First-principles data

1. monoclinic HfO<sub>2</sub>, O-Zr pair (O<sub>i</sub>–Zr<sub>Hf</sub>), C1-symmetric defect with net charge +2: HSE06 at r2SCAN's lattice mean separation of the defect's oxygen atom from 2 neighbouring oxygen atoms 1.434 angstrom